Calculated properties

## alpha-TeO2 (P41212), Gd at the Te position
DFT-r2SCAN results
Q_Bader(Gd), q = +2: 2.28 e
Q_Bader(Gd), q = +1: 2.30 e
Q_Bader(Gd), q = -1: 2.27 e